Be3MoN3 in Cmcm / PBEsol / mean density of states in a window of roughly ±0.4 eV centred on EF: 0.264 states/eV per atom
Nb2TaTi3GeSi2 in #44 / HSE06 / mean density of states in a window of roughly ±0.4 eV centred on EF: 0.557 states/eV per atom
Ni2Cu4SnBi7 in Pm / AM05 / mean density of states in a window of roughly ±0.4 eV centred on EF: 0.451 states/eV per atom
La2SbSe in #166 / AM05 / mean density of states in a window of roughly ±0.4 eV centred on EF: 0.435 states/eV per atom
PdPb in Pnma / LDA / mean density of states in a window of roughly ±0.4 eV centred on EF: 0.371 states/eV per atom
GeSn3S6Te2 in P3m1, +3.38% shear strain between [11-20] and [1-100] / HSE06+D3(BJ) (remark: doubtful: the average over energy may be far from the value at the Fermi level itself, and can even change the other way) / mean density of states in a window of roughly ±0.4 eV centred on EF: 0.176 states/eV per atom
VSn2TaTe7Se in Pm, at 8 GPa / rev-vdW-DF2 / mean density of states in a window of roughly ±0.4 eV centred on EF: 0.485 states/eV per atom
Zn5CdSnO7 in #160 / PBEsol / mean density of states in a window of roughly ±0.4 eV centred on EF: 0.079 states/eV per atom
Zr8CuNiGa2 in P422 / AM05 / mean density of states in a window of roughly ±0.4 eV centred on EF: 1.267 states/eV per atom
In5GaP2As4 in P4mm, at 4.5 GPa / HSE06 / mean density of states in a window of roughly ±0.4 eV centred on EF: 0.367 states/eV per atom
Ni2MnNb in #139, spins parallel / PBEsol / mean density of states in a window of roughly ±0.4 eV centred on EF: 0.812 states/eV per atom / spin polarisation in the vicinity of the Fermi level: -16.50 % / maximum site-projected spin moment: 2.027 μB
Ni6Sc4SiGe in #164 / HSE06 / mean density of states in a window of roughly ±0.4 eV centred on EF: 0.343 states/eV per atom
Cu3Pt6WMo2 in #65, +1% biaxial strain in the (001) plane / HSE06 / mean density of states in a window of roughly ±0.4 eV centred on EF: 0.391 states/eV per atom
IrNb7 in #166 / vdW-DF2 / mean density of states in a window of roughly ±0.4 eV centred on EF: 0.848 states/eV per atom
Rh2UGe2 in #139 / LDA / mean density of states in a window of roughly ±0.4 eV centred on EF: 1.633 states/eV per atom / maximum site-projected spin moment: 1.779 μB
Nb2Mo3Se10 in Cm / rVV10 (remark: doubtful: the average over energy may be far from the value at the Fermi level itself, and can even change the other way) / mean density of states in a window of roughly ±0.4 eV centred on EF: 0.353 states/eV per atom
Sn2CaBa3O9 in #164, -2% biaxial strain in the (10-10) plane / r²SCAN / mean density of states in a window of roughly ±0.4 eV centred on EF: 0.819 states/eV per atom / ΔE vs. the undeformed cell: 7.790 meV atom⁻¹ / direction-averaged in-plane stress σip (positive for tension): -3.903 GPa
NpC6 in #123 / LDA (remark: not the ground state) / mean density of states in a window of roughly ±0.4 eV centred on EF: 0.917 states/eV per atom / maximum site-projected spin moment: 3.297 μB
Ti3C2Si in #194, at 6 GPa / r2SCAN+rVV10 / mean density of states in a window of roughly ±0.4 eV centred on EF: 0.291 states/eV per atom
Mo3NbSSe7 in #6 / GFN1-xTB (tight binding) (remark: doubtful: it relaxed to a cell whose proportions differ from the given one's by over 8%) / mean density of states in a window of roughly ±0.4 eV centred on EF: 0.430 states/eV per atom
Sn3Cd2CuO6 in #99 / r²SCAN / mean density of states in a window of roughly ±0.4 eV centred on EF: 0.147 states/eV per atom
In3HfTi12 in #44, at 6 GPa / r²SCAN / mean density of states in a window of roughly ±0.4 eV centred on EF: 1.021 states/eV per atom
Ag2CoGeSe4 in Pmn21, spins up-down-up-down / PBEsol / mean density of states in a window of roughly ±0.4 eV centred on EF: 0.461 states/eV per atom / maximum site-projected spin moment: 1.833 μB / relative energy vs. the run started with all spins parallel: -43.88 meV per Co atom
Bi3Ni2MnS6 in #12 / PBEsol / mean density of states in a window of roughly ±0.4 eV centred on EF: 0.645 states/eV per atom / spin polarisation in the vicinity of the Fermi level: -26.10 % / maximum site-projected spin moment: 2.135 μB